Relaxed structures from a DFT study of the ligand transfer O* + CCl4 → O-CCl3* + Cl*, which hands Cl to a top Ti atom (originally bonded to 5 O) on bare anatase TiO2(101)

They can include metastable forms and reference structures, such as a clean host or a free molecule. Learned potentials proposed many of the starting structures, and made any amorphous part.

A slab (CCl4O128Ti64), relaxed in r2SCAN+rVV10 with the first 48 atoms held:
197
Lattice="12.7285 0 0 -3.7716 12.1569 0 0 0 30" pbc="T T F"
O 11.499 0.903 6
O 6.255 2.423 6
O 1.01 3.942 6
O 8.494 5.462 6
O 3.249 6.982 6
O -1.995 8.501 6
O 5.488 10.021 6
O 0.244 11.54 6
O 8.688 0.63 6.66
O 3.443 2.15 6.66
O 10.927 3.67 6.66
O 5.682 5.189 6.66
O 0.438 6.709 6.66
O 7.922 8.229 6.66
O 2.677 9.748 6.66
O -2.568 11.268 6.66
Ti 2.732 0.33 6.878
Ti 10.216 1.849 6.878
Ti 4.971 3.369 6.878
Ti -0.273 4.889 6.878
Ti 7.211 6.408 6.878
Ti 1.966 7.928 6.878
Ti 9.45 9.448 6.878
Ti 4.205 10.967 6.878
Ti 12.449 0.203 7.408
O 1.151 1.494 7.402
Ti 7.205 1.722 7.408
O 8.635 3.014 7.402
Ti 1.96 3.242 7.408
O 3.39 4.533 7.402
Ti 9.444 4.762 7.408
O -1.854 6.053 7.402
Ti 4.199 6.281 7.408
O 5.63 7.573 7.402
Ti -1.045 7.801 7.408
O 0.385 9.092 7.402
Ti 6.439 9.32 7.408
O 7.869 10.612 7.402
Ti 1.194 10.84 7.408
O 2.624 12.132 7.402
O 10.98 1.286 8.378
O 5.735 2.806 8.378
O 0.491 4.326 8.378
O 7.974 5.845 8.378
O 2.73 7.365 8.378
O -2.515 8.884 8.378
O 4.969 10.404 8.378
O -0.276 11.924 8.378
O 7.549 1.469 9.449
O 2.304 2.989 9.449
O 9.789 4.509 9.449
O 4.543 6.028 9.449
O -0.7 7.548 9.45
O 6.783 9.068 9.449
O -3.706 12.107 9.449
O 1.54 10.586 9.452
Ti 11.385 0.987 10.323
Ti 6.141 2.506 10.322
Ti 0.897 4.026 10.322
Ti 8.38 5.546 10.322
Ti 3.135 7.066 10.322
Ti -2.108 8.585 10.323
Ti 5.374 10.105 10.322
Ti 0.134 11.622 10.323
O 4.7 1.223 10.38
O -0.546 2.745 10.38
O 6.939 4.264 10.38
O 1.694 5.784 10.38
O 9.178 7.303 10.38
O 3.934 8.822 10.381
O -1.31 10.342 10.381
O 6.172 11.862 10.38
O 2.375 0.593 10.929
O 9.858 2.112 10.931
O 4.614 3.632 10.929
O -0.631 5.152 10.931
O 6.853 6.672 10.928
O 1.609 8.191 10.933
O 9.093 9.711 10.929
O 3.848 11.229 10.932
Ti 8.43 0.822 10.987
Ti 3.185 2.339 10.986
Ti 10.669 3.861 10.987
Ti 5.424 5.379 10.986
Ti 0.179 6.9 10.988
Ti 7.664 8.419 10.985
Ti 2.421 9.938 10.994
Ti -2.825 11.458 10.986
O 12.243 0.356 11.845
O 6.997 1.875 11.845
O 1.753 3.395 11.845
O 9.236 4.916 11.845
O 3.992 6.436 11.846
O -1.252 7.955 11.845
O 6.23 9.474 11.846
O 0.989 10.992 11.848
O 8.772 0.566 12.955
O 3.528 2.086 12.953
O 11.012 3.607 12.955
O 5.767 5.127 12.952
O 0.524 6.648 12.956
O 8.007 8.166 12.952
O 2.767 9.683 12.964
O -2.482 11.205 12.953
Ti 12.586 0.103 13.812
Ti 7.34 1.621 13.813
Ti 2.096 3.142 13.812
Ti 9.58 4.662 13.812
Ti 4.333 6.184 13.81
Ti -0.908 7.703 13.814
Ti 6.572 9.222 13.809
Ti 1.336 10.737 13.815
O 5.913 0.329 13.871
O 0.668 1.85 13.87
O 8.152 3.37 13.867
O 2.905 4.891 13.87
O 10.392 6.409 13.868
O 5.145 7.93 13.873
O -0.097 9.449 13.871
O 7.384 10.969 13.869
O 11.071 1.22 14.415
O 5.826 2.738 14.416
O 0.58 4.258 14.416
O 8.066 5.778 14.418
O 2.823 7.296 14.431
O -2.423 8.818 14.417
O 5.063 10.336 14.431
O -0.184 11.856 14.42
Ti 4.383 1.455 14.476
Ti -0.861 2.976 14.477
Ti 6.625 4.494 14.472
Ti 1.378 6.015 14.478
Ti 8.866 7.534 14.472
Ti 3.622 9.052 14.499
Ti -1.624 10.576 14.476
Ti 5.858 12.095 14.478
O 2.977 2.493 15.348
O 5.217 5.531 15.346
O 7.457 8.572 15.346
O -3.033 11.611 15.349
O 8.22 0.975 15.351
O 10.46 4.014 15.351
O -0.03 7.055 15.353
O 2.21 10.091 15.358
O 4.791 1.157 16.421
O -0.456 2.678 16.422
O 7.027 4.195 16.417
O 1.767 5.704 16.422
O 9.271 7.239 16.418
O 4.027 8.754 16.444
O -1.218 10.274 16.422
O 6.271 11.814 16.421
Ti 8.563 0.726 17.395
O 1.89 0.95 17.388
Ti 3.32 2.237 17.393
O 9.37 2.474 17.397
Ti 10.799 3.763 17.393
O 4.125 3.984 17.39
Ti 5.548 5.284 17.376
O -1.123 5.512 17.397
Ti 0.307 6.8 17.394
O 6.364 7.032 17.396
Ti 7.792 8.329 17.374
O 1.124 8.544 17.404
Ti 2.558 9.838 17.395
O 8.613 10.072 17.39
Ti -2.687 11.36 17.392
O 3.364 11.589 17.396
Ti 5.554 0.593 17.92
Ti 0.308 2.116 17.922
Ti 7.785 3.64 17.92
Ti 2.542 5.147 17.916
Ti 10.023 6.678 17.922
Ti -0.454 9.713 17.921
Ti 7.031 11.241 17.917
Ti 4.792 8.191 17.963
O 7.082 1.815 18.147
O 9.317 4.855 18.145
O 4.059 6.368 18.103
O -1.171 7.892 18.149
O 6.319 9.429 18.108
O 1.073 10.931 18.145
O 12.334 0.295 18.151
O 1.838 3.326 18.151
O 9.514 0.021 18.801
O 4.27 1.537 18.8
O 11.752 3.063 18.8
O 6.501 4.589 18.792
O 1.26 6.094 18.803
O 8.73 7.62 18.795
O 3.497 9.154 18.812
O -1.737 10.66 18.801
Cl 5.816 7.46 20.611
Cl 3.006 7.14 21.293
C 4.526 7.864 21.808
Cl 4.375 9.615 21.92
Cl 5.024 7.197 23.367

A slab (CCl4O128Ti64), relaxed in r2SCAN+rVV10 with the first 48 atoms held:
197
Lattice="12.7285 0 0 -3.7716 12.1569 0 0 0 30" pbc="T T F"
O 11.499 0.903 6
O 6.255 2.423 6
O 1.01 3.942 6
O 8.494 5.462 6
O 3.249 6.982 6
O -1.995 8.501 6
O 5.488 10.021 6
O 0.244 11.54 6
O 8.688 0.63 6.66
O 3.443 2.15 6.66
O 10.927 3.67 6.66
O 5.682 5.189 6.66
O 0.438 6.709 6.66
O 7.922 8.229 6.66
O 2.677 9.748 6.66
O -2.568 11.268 6.66
Ti 2.732 0.33 6.878
Ti 10.216 1.849 6.878
Ti 4.971 3.369 6.878
Ti -0.273 4.889 6.878
Ti 7.211 6.408 6.878
Ti 1.966 7.928 6.878
Ti 9.45 9.448 6.878
Ti 4.205 10.967 6.878
Ti 12.449 0.203 7.408
O 1.151 1.494 7.402
Ti 7.205 1.722 7.408
O 8.635 3.014 7.402
Ti 1.96 3.242 7.408
O 3.39 4.533 7.402
Ti 9.444 4.762 7.408
O -1.854 6.053 7.402
Ti 4.199 6.281 7.408
O 5.63 7.573 7.402
Ti -1.045 7.801 7.408
O 0.385 9.092 7.402
Ti 6.439 9.32 7.408
O 7.869 10.612 7.402
Ti 1.194 10.84 7.408
O 2.624 12.132 7.402
O 10.98 1.286 8.378
O 5.735 2.806 8.378
O 0.491 4.326 8.378
O 7.974 5.845 8.378
O 2.73 7.365 8.378
O -2.515 8.884 8.378
O 4.969 10.404 8.378
O -0.276 11.924 8.378
O 7.549 1.469 9.449
O 2.304 2.989 9.449
O 9.789 4.509 9.449
O 4.542 6.029 9.448
O 6.783 9.068 9.449
O -3.707 12.107 9.449
O -0.7 7.547 9.452
O 1.539 10.586 9.452
Ti 11.386 0.987 10.323
Ti 6.141 2.505 10.322
Ti 0.897 4.027 10.322
Ti 8.382 5.547 10.322
Ti 3.134 7.067 10.321
Ti -2.106 8.584 10.323
Ti 5.375 10.105 10.323
Ti 0.133 11.622 10.322
O 4.7 1.223 10.38
O -0.546 2.745 10.38
O 6.939 4.263 10.38
O 1.694 5.784 10.381
O 9.179 7.303 10.38
O 3.933 8.823 10.381
O -1.31 10.342 10.381
O 6.172 11.862 10.38
O 2.375 0.593 10.929
O 9.858 2.113 10.931
O 4.613 3.632 10.926
O -0.63 5.152 10.934
O 6.853 6.672 10.927
O 1.609 8.191 10.933
O 9.093 9.711 10.929
O 3.848 11.23 10.934
Ti 8.43 0.821 10.988
Ti 3.185 2.339 10.986
Ti 10.669 3.86 10.988
Ti 5.426 5.378 10.983
Ti 0.18 6.898 10.993
Ti 7.665 8.419 10.986
Ti 2.42 9.938 10.993
Ti -2.825 11.458 10.987
O 12.241 0.357 11.845
O 6.996 1.874 11.845
O 1.753 3.396 11.845
O 9.238 4.917 11.845
O 3.99 6.436 11.845
O -1.252 7.953 11.848
O 6.231 9.474 11.845
O 0.988 10.993 11.847
O 5.766 5.127 12.945
O 8.774 0.568 12.956
O 3.527 2.087 12.953
O 11.012 3.605 12.956
O 0.528 6.648 12.963
O 8.007 8.167 12.954
O 2.762 9.68 12.962
O -2.483 11.206 12.954
Ti 12.584 0.104 13.812
Ti 7.34 1.62 13.813
Ti 2.094 3.144 13.811
Ti 9.583 4.664 13.813
Ti 4.33 6.186 13.804
Ti -0.906 7.701 13.815
Ti 6.572 9.223 13.811
Ti 1.332 10.738 13.814
O 5.913 0.329 13.872
O 0.666 1.852 13.869
O 8.153 3.369 13.864
O 2.904 4.892 13.871
O 10.393 6.41 13.873
O 5.143 7.931 13.871
O -0.099 9.449 13.871
O 7.384 10.97 13.87
O 11.071 1.219 14.426
O 5.825 2.738 14.413
O 0.58 4.258 14.419
O 8.067 5.78 14.413
O 2.825 7.295 14.444
O -2.424 8.818 14.419
O 5.059 10.339 14.418
O -0.185 11.857 14.418
Ti 4.382 1.456 14.476
Ti -0.861 2.977 14.48
Ti 6.628 4.492 14.46
Ti 1.379 6.014 14.495
Ti 8.863 7.538 14.476
Ti 3.62 9.055 14.494
Ti -1.627 10.575 14.476
Ti 5.857 12.095 14.48
O 2.975 2.493 15.348
O 5.219 5.531 15.336
O 7.455 8.574 15.349
O -3.035 11.613 15.349
O 8.22 0.976 15.352
O 10.459 4.015 15.352
O -0.03 7.057 15.357
O 2.206 10.092 15.356
O 4.788 1.159 16.422
O -0.454 2.681 16.426
O 7.028 4.198 16.403
O 1.761 5.693 16.44
O 9.267 7.239 16.423
O 4.039 8.786 16.438
O -1.222 10.277 16.421
O 6.259 11.792 16.426
Ti 5.546 5.29 17.349
Ti 8.562 0.727 17.395
O 1.885 0.952 17.389
Ti 3.314 2.248 17.389
O 9.371 2.472 17.392
Ti 10.798 3.762 17.396
O 4.12 3.992 17.385
O -1.125 5.512 17.4
Ti 0.308 6.8 17.395
O 6.363 7.036 17.385
Ti 7.791 8.323 17.389
O 1.121 8.55 17.402
Ti 2.551 9.846 17.395
O 8.605 10.071 17.389
Ti -2.694 11.361 17.391
O 3.357 11.596 17.4
Ti 5.549 0.601 17.922
Ti 0.306 2.115 17.926
Ti 7.782 3.643 17.91
Ti 10.025 6.676 17.923
Ti 4.785 8.2 17.948
Ti -0.459 9.715 17.919
Ti 7.025 11.235 17.926
Ti 2.542 5.155 17.951
O 7.079 1.82 18.144
O 9.315 4.854 18.145
O 4.051 6.392 18.052
O -1.175 7.895 18.148
O 1.067 10.937 18.148
O 12.327 0.294 18.151
O 1.838 3.324 18.165
O 6.324 9.414 18.164
O 9.513 0.027 18.803
O 4.268 1.556 18.802
O 11.748 3.061 18.803
O 6.495 4.59 18.772
O 1.248 6.109 18.811
O 8.734 7.617 18.803
O 3.491 9.151 18.809
O -1.744 10.661 18.8
Cl 3.826 4.708 20.724
Cl 5.585 7.071 20.741
Cl 2.778 7.321 21.434
C 4.178 6.278 21.521
Cl 4.608 5.944 23.201

A slab (CCl4O128Ti64), relaxed in r2SCAN+rVV10 with the first 48 atoms held:
197
Lattice="12.7285 0 0 -3.7716 12.1569 0 0 0 30" pbc="T T F"
O 11.499 0.903 6
O 6.255 2.423 6
O 1.01 3.942 6
O 8.494 5.462 6
O 3.249 6.982 6
O -1.995 8.501 6
O 5.488 10.021 6
O 0.244 11.54 6
O 8.688 0.63 6.66
O 3.443 2.15 6.66
O 10.927 3.67 6.66
O 5.682 5.189 6.66
O 0.438 6.709 6.66
O 7.922 8.229 6.66
O 2.677 9.748 6.66
O -2.568 11.268 6.66
Ti 2.732 0.33 6.878
Ti 10.216 1.849 6.878
Ti 4.971 3.369 6.878
Ti -0.273 4.889 6.878
Ti 7.211 6.408 6.878
Ti 1.966 7.928 6.878
Ti 9.45 9.448 6.878
Ti 4.205 10.967 6.878
Ti 12.449 0.203 7.408
O 1.151 1.494 7.402
Ti 7.205 1.722 7.408
O 8.635 3.014 7.402
Ti 1.96 3.242 7.408
O 3.39 4.533 7.402
Ti 9.444 4.762 7.408
O -1.854 6.053 7.402
Ti 4.199 6.281 7.408
O 5.63 7.573 7.402
Ti -1.045 7.801 7.408
O 0.385 9.092 7.402
Ti 6.439 9.32 7.408
O 7.869 10.612 7.402
Ti 1.194 10.84 7.408
O 2.624 12.132 7.402
O 10.98 1.286 8.378
O 5.735 2.806 8.378
O 0.491 4.326 8.378
O 7.974 5.845 8.378
O 2.73 7.365 8.378
O -2.515 8.884 8.378
O 4.969 10.404 8.378
O -0.276 11.924 8.378
O 2.304 2.989 9.449
O 9.788 4.509 9.449
O -0.701 7.548 9.449
O 6.782 9.068 9.449
O -3.706 12.107 9.449
O 7.549 1.469 9.45
O 4.543 6.028 9.45
O 1.539 10.587 9.451
Ti 11.386 0.987 10.323
Ti 6.141 2.506 10.323
Ti 0.897 4.026 10.322
Ti 8.38 5.545 10.323
Ti 3.136 7.065 10.323
Ti -2.109 8.585 10.322
Ti 5.375 10.106 10.322
Ti 0.132 11.623 10.322
O 4.7 1.224 10.381
O -0.545 2.744 10.38
O 6.938 4.263 10.381
O 1.694 5.783 10.38
O 9.178 7.303 10.381
O 3.934 8.823 10.38
O -1.31 10.342 10.381
O 6.173 11.862 10.38
O 2.375 0.593 10.929
O 9.859 2.112 10.931
O 4.613 3.632 10.93
O -0.631 5.152 10.93
O 6.853 6.671 10.93
O 1.609 8.191 10.932
O 9.093 9.711 10.928
O 3.848 11.23 10.931
Ti 8.43 0.822 10.988
Ti 3.185 2.34 10.987
Ti 10.669 3.86 10.986
Ti 5.423 5.38 10.988
Ti 0.18 6.899 10.987
Ti 7.664 8.419 10.985
Ti 2.421 9.937 10.991
Ti -2.825 11.458 10.987
O 12.243 0.356 11.845
O 6.997 1.875 11.846
O 1.753 3.396 11.845
O 9.236 4.913 11.844
O 3.991 6.436 11.846
O -1.251 7.955 11.845
O 6.23 9.475 11.845
O 0.988 10.992 11.847
O 8.773 0.566 12.956
O 3.528 2.087 12.955
O 11.013 3.607 12.955
O 5.765 5.126 12.956
O 0.526 6.647 12.955
O 8.007 8.168 12.951
O 2.767 9.683 12.96
O -2.482 11.205 12.954
Ti 12.586 0.104 13.813
Ti 7.34 1.621 13.814
Ti 2.096 3.143 13.813
Ti 9.58 4.66 13.812
Ti 4.335 6.182 13.816
Ti -0.908 7.702 13.812
Ti 6.573 9.222 13.81
Ti 1.333 10.738 13.81
O 5.912 0.33 13.871
O 0.667 1.852 13.87
O 8.151 3.369 13.871
O 2.906 4.891 13.871
O 10.391 6.408 13.865
O 5.146 7.93 13.87
O -0.097 9.448 13.872
O 7.385 10.969 13.87
O 11.071 1.22 14.418
O 5.826 2.738 14.421
O 0.582 4.258 14.422
O 8.065 5.777 14.411
O 2.822 7.297 14.427
O -2.423 8.817 14.417
O 5.063 10.336 14.431
O -0.184 11.855 14.421
Ti 4.383 1.456 14.477
Ti -0.861 2.977 14.479
Ti 6.623 4.495 14.477
Ti 1.379 6.015 14.479
Ti 8.866 7.532 14.469
Ti 3.622 9.052 14.491
Ti -1.626 10.575 14.477
Ti 5.858 12.095 14.48
O -0.031 7.05 15.35
O 7.455 8.569 15.346
O -3.033 11.614 15.35
O 8.22 0.974 15.352
O 2.976 2.494 15.35
O 10.459 4.012 15.351
O 5.217 5.536 15.353
O 2.212 10.09 15.352
O 4.79 1.159 16.422
O -0.455 2.676 16.425
O 7.031 4.203 16.42
O 1.784 5.716 16.425
O 9.266 7.229 16.409
O 4.027 8.746 16.44
O -1.225 10.275 16.423
O 6.27 11.81 16.424
Ti 8.561 0.72 17.394
O 1.89 0.952 17.394
Ti 3.319 2.244 17.393
O 9.373 2.469 17.396
Ti 10.803 3.76 17.395
O 4.127 3.992 17.391
Ti 5.555 5.285 17.395
O -1.117 5.507 17.391
Ti 0.31 6.799 17.392
O 6.362 7.031 17.411
Ti 7.792 8.325 17.373
O 1.113 8.549 17.387
Ti 2.541 9.842 17.382
O 8.608 10.072 17.389
Ti -2.693 11.361 17.394
O 3.36 11.588 17.393
Ti 5.552 0.596 17.92
Ti 0.31 2.116 17.924
Ti 7.793 3.632 17.915
Ti 2.546 5.156 17.925
Ti 10.028 6.674 17.911
Ti -0.463 9.711 17.921
Ti 7.027 11.237 17.923
Ti 4.783 8.198 17.959
O 7.082 1.813 18.143
O 1.839 3.333 18.149
O 9.32 4.852 18.149
O -1.171 7.889 18.143
O 6.314 9.424 18.109
O 1.065 10.933 18.139
O 12.331 0.295 18.154
O 4.074 6.37 18.153
O 9.509 0.017 18.803
O 4.27 1.544 18.8
O 11.754 3.062 18.803
O 6.505 4.568 18.799
O 1.261 6.103 18.801
O 8.751 7.629 18.78
O 3.465 9.147 18.802
O -1.746 10.657 18.803
Cl 5.112 8.423 20.996
Cl 7.143 6.4 21.314
Cl 7.862 9.208 21.478
C 6.628 7.993 21.849
Cl 6.31 7.986 23.589

A slab (CCl4O128Ti64), relaxed in r2SCAN+rVV10 with the first 48 atoms held:
197
Lattice="12.7285 0 0 -3.7716 12.1569 0 0 0 30" pbc="T T F"
O 11.499 0.903 6
O 6.255 2.423 6
O 1.01 3.942 6
O 8.494 5.462 6
O 3.249 6.982 6
O -1.995 8.501 6
O 5.488 10.021 6
O 0.244 11.54 6
O 8.688 0.63 6.66
O 3.443 2.15 6.66
O 10.927 3.67 6.66
O 5.682 5.189 6.66
O 0.438 6.709 6.66
O 7.922 8.229 6.66
O 2.677 9.748 6.66
O -2.568 11.268 6.66
Ti 2.732 0.33 6.878
Ti 10.216 1.849 6.878
Ti 4.971 3.369 6.878
Ti -0.273 4.889 6.878
Ti 7.211 6.408 6.878
Ti 1.966 7.928 6.878
Ti 9.45 9.448 6.878
Ti 4.205 10.967 6.878
Ti 12.449 0.203 7.408
O 1.151 1.494 7.402
Ti 7.205 1.722 7.408
O 8.635 3.014 7.402
Ti 1.96 3.242 7.408
O 3.39 4.533 7.402
Ti 9.444 4.762 7.408
O -1.854 6.053 7.402
Ti 4.199 6.281 7.408
O 5.63 7.573 7.402
Ti -1.045 7.801 7.408
O 0.385 9.092 7.402
Ti 6.439 9.32 7.408
O 7.869 10.612 7.402
Ti 1.194 10.84 7.408
O 2.624 12.132 7.402
O 10.98 1.286 8.378
O 5.735 2.806 8.378
O 0.491 4.326 8.378
O 7.974 5.845 8.378
O 2.73 7.365 8.378
O -2.515 8.884 8.378
O 4.969 10.404 8.378
O -0.276 11.924 8.378
O 7.548 1.469 9.449
O 9.786 4.51 9.447
O -0.701 7.55 9.449
O 2.304 2.987 9.453
O 4.536 6.026 9.453
O 6.782 9.074 9.453
O 1.543 10.584 9.458
O -3.704 12.107 9.453
Ti 11.391 0.985 10.319
Ti 6.138 2.508 10.321
Ti 0.899 4.022 10.319
Ti 8.378 5.548 10.319
Ti 3.13 7.063 10.323
Ti -2.11 8.587 10.321
Ti 5.376 10.111 10.323
Ti 0.128 11.626 10.304
O 4.699 1.22 10.384
O -0.549 2.747 10.377
O 6.932 4.267 10.38
O 1.692 5.784 10.38
O 9.172 7.309 10.38
O 3.928 8.826 10.373
O -1.307 10.344 10.384
O 6.171 11.864 10.38
O 2.378 0.59 10.931
O 9.856 2.113 10.933
O 4.611 3.631 10.935
O -0.632 5.154 10.933
O 6.848 6.675 10.922
O 1.608 8.193 10.938
O 9.092 9.713 10.935
O 3.846 11.229 10.938
Ti 8.431 0.827 10.991
Ti 3.186 2.338 11.008
Ti 10.668 3.862 10.989
Ti 5.424 5.381 10.993
Ti 0.176 6.897 10.992
Ti 7.661 8.419 10.992
Ti 2.437 9.926 11
Ti -2.824 11.457 11.008
O 12.239 0.36 11.843
O 6.992 1.877 11.84
O 1.749 3.396 11.843
O 9.23 4.921 11.838
O -1.255 7.959 11.841
O 0.992 10.99 11.848
O 3.988 6.457 11.852
O 6.209 9.471 11.851
O 5.754 5.145 12.948
O 7.985 8.173 12.948
O 8.751 0.557 12.958
O 3.516 2.087 12.97
O 10.999 3.617 12.95
O 0.527 6.67 12.958
O 2.778 9.673 13.007
O -2.486 11.217 12.969
Ti 1.293 10.768 13.744
Ti 12.581 0.113 13.809
Ti 7.32 1.627 13.809
Ti 2.084 3.144 13.809
Ti 9.568 4.67 13.805
Ti 4.308 6.191 13.814
Ti -0.92 7.719 13.809
Ti 6.558 9.245 13.814
O 5.889 0.338 13.874
O 0.65 1.863 13.865
O 8.135 3.378 13.853
O 2.882 4.913 13.858
O 10.378 6.422 13.854
O 5.12 7.949 13.922
O -0.112 9.468 13.874
O 7.357 10.985 13.859
O 11.053 1.236 14.404
O 5.809 2.749 14.405
O 0.56 4.27 14.404
O 8.052 5.788 14.406
O -2.438 8.83 14.406
Ti 4.372 1.469 14.534
Ti -0.876 2.987 14.482
Ti 6.619 4.499 14.462
Ti 1.355 6.018 14.491
O 2.82 7.305 14.51
Ti 8.859 7.539 14.462
O 5.053 10.336 14.51
Ti -1.64 10.582 14.534
O -0.193 11.863 14.455
Ti 5.847 12.117 14.491
Ti 3.625 9.05 14.567
O 8.193 0.997 15.344
O 2.942 2.512 15.348
O 10.437 4.03 15.34
O 5.191 5.524 15.331
O -0.059 7.072 15.344
O 7.456 8.599 15.331
O 2.165 10.126 15.347
O -3.061 11.639 15.349
O -0.486 2.7 16.425
O 7.002 4.216 16.404
O 1.698 5.689 16.423
O 9.242 7.256 16.404
O 6.264 11.886 16.423
O 4.784 1.236 16.463
O -1.297 10.259 16.462
O 3.897 8.849 16.717
Ti 2.42 9.938 17.189
Ti 5.469 5.239 17.343
O 6.296 7.081 17.337
Ti 7.811 8.418 17.343
Ti 8.519 0.76 17.392
O 1.856 0.975 17.372
Ti 3.287 2.235 17.399
O 9.335 2.509 17.377
Ti 10.767 3.788 17.389
O 4.08 3.989 17.365
O -1.165 5.534 17.377
Ti 0.264 6.833 17.391
O 1.068 8.578 17.371
O 8.593 10.114 17.365
Ti -2.695 11.392 17.398
O 3.318 11.632 17.371
Ti 0.27 2.143 17.935
Ti 7.756 3.675 17.921
Ti 2.478 5.159 17.924
Ti 9.983 6.697 17.921
O 0.947 11.022 17.923
Ti 7.001 11.297 17.924
Ti 5.527 0.629 18.022
O 3.998 6.363 18.038
O 6.302 9.489 18.036
Ti -0.498 9.728 18.023
Ti 4.97 8.058 18.124
O 12.306 0.329 18.166
O 7.061 1.861 18.155
O 1.798 3.343 18.167
O 9.28 4.883 18.156
O -1.22 7.898 18.155
O 9.465 0.048 18.797
O 4.201 1.588 18.831
O 11.711 3.092 18.8
O 6.438 4.609 18.764
O 1.224 6.139 18.797
O 8.699 7.678 18.764
O -1.807 10.711 18.83
O 2.998 9.51 19.204
Cl 5.425 7.725 20.293
C 2.466 9.903 20.265
Cl 0.591 9.398 20.415
Cl 2.394 11.842 20.415
Cl 3.133 9.409 21.807
